We ran DFT (PBEsol) on the (110) face of PuRu (Pm-3m, cubic) (11.7-Å-thick slab) (remark: doubtful) and found that its E_surf is 1.3 J/m². When the (110) face of Y3Pt2Ga4 (C2/m, monoclinic) (7.9-Å-thick slab) is calculated with DFT (r2SCAN), the vacuum work function is 3.9 eV.